Calculated properties

When BiCsF4 (space group Cmcm, No. 63) is calculated with r2SCAN shifted to the HSE06 gap, the energy at which direct absorption first reaches 1 per micrometre is 4.66 eV, the calculated onset energy in excess of the band gap Eg is 0.00 eV, the energy at which direct absorption first reaches 10 per micrometre is 5.60 eV, the direct absorption coefficient at 589 nm is 0.00 per μm and the ideal solar cell efficiency for a 0.5 μm thick absorber with direct absorption only is 0.0 %.
We ran r2SCAN+U shifted to the HSE06 gap on CrSn(BO3)2 (space group P-1) and found that its energy at which direct absorption first reaches 1 per micrometre is 3.15 eV, its calculated onset energy in excess of the band gap Eg is 0.32 eV, its energy at which direct absorption first reaches 10 per micrometre is 6.44 eV, its direct absorption coefficient at 589 nm is 0.00 per μm and its ideal solar cell efficiency for a 0.5 μm thick absorber with direct absorption only is 3.3 %.
We ran r2SCAN shifted to the HSE06 gap on BaY2Si3O10 (space group P21/m) and found that its energy at which direct absorption first reaches 1 per micrometre is 7.19 eV, its calculated onset energy in excess of the band gap Eg is 0.52 eV, its energy at which direct absorption first reaches 10 per micrometre is 7.84 eV, its direct absorption coefficient at 589 nm is 0.00 per μm and its ideal solar cell efficiency for a 0.5 μm thick absorber with direct absorption only is 0.0 %.
We ran r2SCAN shifted to the HSE06 gap on AgAsCaO4 (space group Cmcm, No. 63) and found that its energy at which direct absorption first reaches 1 per micrometre is 4.26 eV, its calculated onset energy in excess of the band gap Eg is 1.14 eV, its energy at which direct absorption first reaches 10 per micrometre is 5.43 eV, its direct absorption coefficient at 589 nm is 0.00 per μm and its ideal solar cell efficiency for a 0.5 μm thick absorber with direct absorption only is 0.0 %.
When Ac3Al5SnO14 (space group P321) is calculated with r2SCAN shifted to the HSE06 gap, the energy at which direct absorption first reaches 1 per micrometre is 5.81 eV, the calculated onset energy in excess of the band gap Eg is 0.28 eV, the energy at which direct absorption first reaches 10 per micrometre is 6.60 eV, the direct absorption coefficient at 589 nm is 0.00 per μm and the ideal solar cell efficiency for a 0.5 μm thick absorber with direct absorption only is 0.0 %.
When wolframite-type InNbO4 is calculated with r2SCAN shifted to the HSE06 gap, the energy at which direct absorption first reaches 1 per micrometre is 5.00 eV, the calculated onset energy in excess of the band gap Eg is 0.19 eV, the energy at which direct absorption first reaches 10 per micrometre is 5.21 eV, the direct absorption coefficient at 589 nm is 0.00 per μm and the ideal solar cell efficiency for a 0.5 μm thick absorber with direct absorption only is 0.0 %.
When CeK2O4Sr (space group P2/m, No. 10) is calculated with r2SCAN shifted to the HSE06 gap, the energy at which direct absorption first reaches 1 per micrometre is 4.39 eV, the calculated onset energy in excess of the band gap Eg is 0.25 eV, the energy at which direct absorption first reaches 10 per micrometre is 4.75 eV, the direct absorption coefficient at 589 nm is 0.00 per μm and the ideal solar cell efficiency for a 0.5 μm thick absorber with direct absorption only is 0.0 %.
We ran r2SCAN+rVV10 shifted to the HSE06 gap on O11Se2Ta2 (space group R-3m, No. 166) and found that its energy at which direct absorption first reaches 1 per micrometre is 4.66 eV, its calculated onset energy in excess of the band gap Eg is 0.20 eV, its energy at which direct absorption first reaches 10 per micrometre is 4.78 eV, its direct absorption coefficient at 589 nm is 0.00 per μm and its ideal solar cell efficiency for a 0.5 μm thick absorber with direct absorption only is 0.0 %.